DFT results

Ti6InGe [Amm2]
functional: r2SCAN
ωp: 1.77 eV
root-mean-square Fermi velocity: 1.53 ×10⁵ m/s
figure of merit ρ0λ: 27.2 ×10⁻¹⁶ Ω m²
lowest Drude plasma frequency: 1.27 eV
Drude plasma energy (maximum over directions): 2.11 eV
product of resistivity and electron mean free path along the most favourable axis: 20.0 ×10⁻¹⁶ Ω m²

K2ErPuTe4 [P2/m]
functional: r2SCAN+rVV10 shifted to the HSE06 gap
remark: 4f levels left out
calculated absorption onset energy minus bandgap: 0.21 eV
direct absorption onset at α = 10 μm⁻¹: 2.80 eV
absorption coefficient at 589 nm from direct transitions: 0.94 per μm
theoretical maximum power conversion efficiency of a 0.5 μm thick solar cell from direct absorption: 17.9 %

La3Pt4Zn7 [C2/m]
functional: r2SCAN
second-order elastic constant C46: 2.3 GPa

Tl2BaFe3F12 [C2/m]
functional: HSE06
calculated band gap: 1.2 eV

Li4Al3Ge3O12Cl sodalite
functional: r2SCAN
volume: 14 Å³ per atom

SnNbSe2 [P-6m2]
functional: r2SCAN
real dielectric function ε1(633 nm): 1.1
optical dielectric constant (imaginary part, 633 nm): 11

Ra4TeI5 [Immm]
functional: r2SCAN+rVV10
Im ε_inter at ħω = 0.5 eV: 0.51
Im ε_inter at ħω = 0.75 eV: 1.6
Im ε_inter at ħω = 1 eV: 6.3
Im ε_inter at ħω = 1.25 eV: 1.5
Im ε_inter at ħω = 1.5 eV: 0.65
Im ε_inter at ħω = 2 eV: 0.27

La6PdAu [I4/mmm]
functional: r2SCAN
Im ε_inter at ħω = 0.5 eV: 90
Im ε_inter at ħω = 0.75 eV: 68
Im ε_inter at ħω = 1 eV: 46
Im ε_inter at ħω = 1.25 eV: 45
Im ε_inter at ħω = 1.5 eV: 40
Im ε_inter at ħω = 2 eV: 20

Na2TcF7 [C2/c]
functional: r2SCAN
Néel temperature: 3.4 K
T_ord (mean field): 5.2 K
Weiss constant θ: -5.4 K
spin-wave bandwidth: 1.4 meV
maximum magnon propagation speed: 0.72 km/s
minimum spin-wave velocity: 0.36 km/s

CoIrGa2 [Fm-3m]
functional: r2SCAN
mean Bader effective charge QB of Co: 0.05 e
mean Bader effective charge QB of Ir: -1.36 e
mean Bader effective charge QB of Ga: 0.65 e

La5Bi3 [P63/mcm]
functional: r2SCAN+rVV10
mean Bader effective charge QB of La: 1.05 e
mean Bader effective charge QB of Bi: -1.69 e

La6IrSe5 [C2/m]
functional: r2SCAN+rVV10
5d-projected local density of states at the Fermi level per eV per lanthanum atom: 0.86
4f-projected local density of states at the Fermi level per eV per lanthanum atom: 0.093
5d-projected local density of states at the Fermi level per eV per iridium atom: 0.16
4p-projected local density of states at the Fermi level per eV per selenium atom: 0.059

CaMgO2 [Pmmn]
functional: r2SCAN shifted to the HSE06 gap
index of refraction for a-polarized light (589 nm): 1.81
refractive index at 589 nm for light polarized along b: 1.82
refractive index along the c axis at 589 nm: 1.81

Sc2Hf2Zr5 [C2/m]
functional: r2SCAN
spectral extent of optical hyperbolicity: 0.00 eV
mean imaginary part of the interband dielectric function from 800 to 2500 nm: 42

Y2Pt3AuGe4 [P-4m2]
functional: r2SCAN
lightness (L*): 72
CIE 1976 a* coordinate: 8
b* (CIELAB color): 1
CIELAB chroma: 8

Sc2Zn16Al [R3m]
functional: r2SCAN
formation energy: -0.2 eV atom⁻¹

BaCoNiP2 [I-4m2]
functional: r2SCAN
EFG Vzz (P): 0.18 ×10²¹ V/m²
asymmetry parameter η of the P EFG tensor: 1

RhIn2Sn [Cmcm]
functional: r2SCAN
ρλ figure of merit along the worst transport axis: 21.0 ×10⁻¹⁶ Ω m²

CsInGe [P4/nmm]
functional: r2SCAN
Im ε_inter at ħω = 3 eV: 14
Im ε_inter at ħω = 5 eV: 4.5

Ca3Au2Ga4 [C2/m]
functional: r2SCAN
volume-normalised absorption cross-section of a small spherical particle in water over 400–700 nm: 20 μm²/μm³
volume-normalised absorption cross-section of a small spherical particle in water over 700–1350 nm: 5.1 μm²/μm³

Nb3OBr7 [P3m1]
functional: r2SCAN+rVV10
hole eff. mass (ab plane): 6.2 m_e
m*h,∥c: 6.2 m_e

CaGeO3 perovskite [Pnma]
functional: r2SCAN
magnitude of CQ(Ge): 1.74 MHz
highest ν_NQR(Ge): 0.283 MHz

PuZrN2Te [P21/m]
functional: r2SCAN
mean Bader effective charge QB of Pu: 1.99 e
mean Bader effective charge QB of Zr: 2.25 e
mean Bader effective charge QB of N: -1.57 e
mean Bader effective charge QB of Te: -1.10 e

SrLaPt2Ga2 [P-3m1]
functional: r2SCAN
density of states at the Fermi level: 0.58 per eV per atom